VCrGa (space group I4mm) / r²SCAN / hole mass (in the ab plane): 2.0 m_e / hole mass (along c): 1.8 m_e
barium titanium iridium oxide Ba4TiIrO8 (space group Cmmm) / r²SCAN / hole mass (along c): 1.8 m_e / hole mass (along a): 2.1 m_e / hole mass (along b): 12 m_e
C16H12N2S (space group P-1) / r2SCAN+rVV10 / hole mass (along c): 3.7 m_e
K2CeNb5O15 (space group P4/mbm) / r2SCAN+U / hole mass (along c): 14 m_e